First-principles data

PBEsol gives a (112̄0)-oriented rhombohedral ordered GeS₀.₂Se₀.₆Te₀.₂ surface in R3m (4.0 Å film) an IP of 4.84 eV.
r2SCAN predicts that a (112̄0)-oriented rhombohedral Sr₂SbBr surface in R3̄m (4.7 Å film) has an IP of 3.90 eV.
BEEF-vdW gives a (100)-oriented orthorhombic AlBiO₃ surface in Pnma (10.8 Å film) an IP of 5.90 eV.
LDA predicts that a (001)-oriented monoclinic ZnRbI₃ surface in C2/m (11.7 Å film) has an IP of 5.89 eV.
HSE06 gives a (110)-oriented tetragonal Ga₂PBi surface in I4̄2d (6.2 Å film) an IP of 4.83 eV.
HSE06 predicts that a (101)-oriented tetragonal Hg₂SiTe₄ surface in I4̄2m (16.7 Å film) has an IP of 5.68 eV.
PBEsol gives a (001)-oriented clinopyroxene CoSrGe₂O₆ surface (7.9 Å film) an IP of 4.40 eV.
r2SCAN+rVV10 gives a (112̄0)-oriented rhombohedral HgMnRb₂Cl₆ surface in R3̄ (10.9 Å film) (remark: not the ground state) an IP of 6.34 eV.
HSE06 predicts that a (001)-oriented orthorhombic Al₂GeO₅ surface in Cmcm (14.2 Å film) has an IP of 9.28 eV.
rev-vdW-DF2 gives a thin (112̄0)-oriented layer of AuK₂Cs₃As₂ (about 9 Å thick (on the ordered crystal's own axes), with Cu for the outermost Au) an IP of 2.49 eV.
N12 gives a (100)-oriented orthorhombic Bi₃SbS₆ surface in Cmc2₁ (10.9 Å film) (remark: doubtful: the cells may differ in a second way, such as a distortion that only some of them made, so their differences needn't come from the stated change) an IP of 5.03 eV.
r2SCAN gives a (112̄0)-oriented trigonal MnNaCs₂H₆ surface in P3̄m1 (12.4 Å film) an IP of 1.72 eV.
r2SCAN predicts that the (101) surface of Hg2SiS4 in I-42m (5.0 Å film) has an IP of 6.54 eV.
r2SCAN predicts that the (010) surface of AgTlS in Pnma (8.7 Å film) has an IP of 5.34 eV.
HSE06+D3 predicts that a two-dimensional crystal of monoclinic ordered Sn₀.₅Ge₀.₅S₀.₅Se₁.₅ in P2₁/m (2 layers) has an IP of 6.37 eV.
HSE12s predicts that a (112̄0)-oriented rhombohedral ZrBaP₂ surface in R3̄m (3.9 Å film) (remark: doubtful: this k-mesh is coarse for a metal) has an IP of 4.18 eV.
N12-SX gives a (010)-oriented monoclinic Si surface in P2₁/m (3.8 Å film, hydrogen-capped) an IP of 6.04 eV.
SOGGA gives a (112̄0)-oriented rhombohedral ZrCaP₂ surface in R3m (7.6 Å film) an IP of 3.76 eV.
HSE03+SOC gives a (112̄0)-oriented rhombohedral ordered Ga₀.₂₅Al₀.₇₅P₀.₂₅Sb₀.₇₅ surface in R3m (8.5 Å film) (remark: doubtful: this k-mesh is coarse for a metal) an IP of 5.22 eV.
rev-vdW-DF2 gives a two-dimensional crystal of rhombohedral PdPt₃Se₈ in R3̄m (2 layers) an IP of 5.22 eV.
r2SCAN gives the (110) surface of rock-salt PbTe in Fm-3m (11.4 Å film) an IP of 4.68 eV. In the lab, PbTe (Fm-3m) shows an ionisation energy of 5 eV (photoemission threshold).
HSE06 gives a (100)-oriented orthorhombic Al₂CoTeO₈ surface in Cmmm (9.2 Å film) (remark: doubtful) an IP of 6.85 eV.
PBEsol gives a (100)-oriented tetragonal CaRbSb surface in P4/nmm (13.3 Å film) an IP of 3.54 eV.
LDA gives a (010)-oriented monoclinic Cs₂Ge₃Te₅ surface in C2/m (4.3 Å film) an IP of 4.51 eV.
HSE06 gives a (112̄0)-oriented rhombohedral In₂Cd₂O₅ surface in R3m (5.3 Å film) an IP of 6.14 eV.
r2SCAN gives a (112̄0)-oriented rhombohedral ZnLaPS surface in R3̄m (8.6 Å film) an IP of 4.42 eV.
HSE06 predicts that the (100) surface of In4GaNAs4 in I-4 (4.5 Å film) has an IP of 5.03 eV.
rev-vdW-DF2 gives a (100)-oriented orthorhombic AgSbS surface in Pnma (18.5 Å film) an IP of 4.85 eV.
PBEsol predicts that a (112̄0)-oriented trigonal K₆O₂Se surface in P3̄1m (6.9 Å film) has an IP of 2.11 eV.
HSE06 gives a (101̄0)-oriented rhombohedral RuPdF₆ surface in R3̄ (7.2 Å film) an IP of 7.19 eV.
r2SCAN predicts that a (010)-oriented orthorhombic TaAgRb₂S₄ surface in Fddd (16.9 Å film) has an IP of 5.03 eV.
HISS+SOC gives a (100)-oriented tetragonal TlAuS₂ surface in P4/mbm (14.8 Å film) an IP of 5.95 eV.